Task: estimate the evGW0@r²SCAN result for 8H-SiC (P6<sub>3</sub>mc) (shear strain of +5.4% between the [11-20] and [1-100] directions).
Answer: onset of strong absorption (10 per μm) 5.604 eV, reflectance at 589 nm 19.18 %, refractive index at 589 nm 2.558, extinction coefficient at 589 nm 0.000, refractive index at 193 nm 3.742 and extinction coefficient at 193 nm 0.596
Measurements on unstrained SiC (phase not stated) find a refractive index of 2.67 (infrared).

Q: What does HSE06 give for Zn<sub>5</sub>HgSiO<sub>8</sub> (Immm)?
A: The onset of strong absorption (10 per μm) is 4.082 eV, the reflectance at 589 nm is 12.39 %, the refractive index at 589 nm is 2.087, the extinction coefficient at 589 nm is 0.007, the refractive index at 193 nm is 1.942 and the extinction coefficient at 193 nm is 0.596.

Q: What does r²SCAN+D3(BJ) give for SeOCl<sub>2</sub> (P2<sub>1</sub>/m)?
A: The onset of strong absorption (10 per μm) is 3.649 eV, the reflectance at 589 nm is 13.22 %, the refractive index at 589 nm is 2.143, the extinction coefficient at 589 nm is 0.000, the refractive index at 193 nm is 1.290 and the extinction coefficient at 193 nm is 0.459.

Task: estimate the HSE06 result for Ag<sub>2</sub>AsOF<sub>5</sub> (Imm2) (ε<sub>biax</sub> = +1% in the (001) plane).
Answer: onset of strong absorption (10 per μm) 6.946 eV, reflectance at 589 nm 3.296 %, refractive index at 589 nm 1.444, extinction coefficient at 589 nm 0.000, refractive index at 193 nm 1.558 and extinction coefficient at 193 nm 0.081

Task: estimate the PBEsol result for Mg<sub>2</sub>SnSiAs<sub>4</sub> (I-4) (ε<sub>biax</sub> = -1% in the (100) plane).
Answer: onset of strong absorption (10 per μm) 1.818 eV, reflectance at 589 nm 42.56 %, refractive index at 589 nm 4.356, extinction coefficient at 589 nm 1.284, refractive index at 193 nm 1.227 and extinction coefficient at 193 nm 2.433

Task: estimate the DD-RSH-CAM result for ScAl<sub>6</sub>GaN<sub>8</sub> (P3m1) (under uniaxial strain of +3.6% in the [0001] direction).
Answer: onset of strong absorption (10 per μm) 5.698 eV, reflectance at 589 nm 11.92 %, refractive index at 589 nm 2.054, extinction coefficient at 589 nm 0.000, refractive index at 193 nm 2.510 and extinction coefficient at 193 nm 0.360

Task: estimate the DD-r²SCANH result for K5H4Br (R-3m).
Answer: onset of strong absorption (10 per μm) 6.346 eV, reflectance at 589 nm 4.373 %, refractive index at 589 nm 1.529, extinction coefficient at 589 nm 0.000, refractive index at 193 nm 2.132 and extinction coefficient at 193 nm 0.252

Q: What does PBEsol give for LaScAl<sub>2</sub>O<sub>6</sub> (P-3m1)?
A: The onset of strong absorption (10 per μm) is 4.197 eV, the reflectance at 589 nm is 13.33 %, the refractive index at 589 nm is 2.150, the extinction coefficient at 589 nm is 0.000, the refractive index at 193 nm is 2.518 and the extinction coefficient at 193 nm is 1.005.